Calculated properties

[PBEsol] zircon-type CrYO₄: magnetic moment per atom = 0.17 μB per atom
[LDA] CsCl-type CoZr: magnetic moment per atom = 0.00 μB per atom
[revPBE+D3] Ni3Si in Pm-3m: magnetic moment per atom = 0.00 μB per atom
[vdW-DF-cx] Magnéli phase V5O9 in P-1: magnetic moment per atom = 0.50 μB per atom